DFT results

intermetallic Pr5Sn3 [No. 193] | r2SCAN | mean Bader basin volume (Pr): 27.2 Å³ | mean Bader basin volume (Sn): 42.3 Å³
PdZr2Te4 [C2/m] | r²SCAN+rVV10 | mean Bader basin volume (Pd): 18.5 Å³ | mean Bader basin volume (Zr): 15.2 Å³ | mean Bader basin volume (Te): 33.7 Å³
RbBiBe2F8 [R32] | r2SCAN | mean Bader basin volume (Rb): 26.4 Å³ | mean Bader basin volume (Bi): 17.6 Å³ | mean Bader basin volume (Be): 1.3 Å³ | mean Bader basin volume (F): 16.1 Å³
intermetallic Mg2Pd8Zn [No. 123] | r2SCAN | mean Bader basin volume (Mg): 5.4 Å³ | mean Bader basin volume (Pd): 18.6 Å³ | mean Bader basin volume (Zn): 11.1 Å³
LuScO3 [Pnma] | r2SCAN | mean Bader basin volume (Lu): 12.0 Å³ | mean Bader basin volume (Sc): 8.1 Å³ | mean Bader basin volume (O): 13.2 Å³
Rb2Ni3F8 (rubidium nickel fluoride) [No. 12] | r²SCAN+U | mean Bader basin volume (Rb): 26.1 Å³ | mean Bader basin volume (Ni): 9.1 Å³ | mean Bader basin volume (F): 14.8 Å³
CaPtZn11 [C2/m] | r2SCAN | mean Bader basin volume (Ca): 13.6 Å³ | mean Bader basin volume (Pt): 21.7 Å³ | mean Bader basin volume (Zn): 15.1 Å³
ordered HgTe0.5Se0.25S0.25 [No. 121] | r²SCAN+rVV10 | mean Bader basin volume (Hg): 28.1 Å³ | mean Bader basin volume (Te): 38.1 Å³ | mean Bader basin volume (Se): 31.6 Å³ | mean Bader basin volume (S): 27.1 Å³